Computed values

[DFT-LDA] silicon disulfide, (110)-oriented slab, about 10 Å thick, with oxygen in place of the outermost sulfur: E_vac − E_CBM = 4.35 eV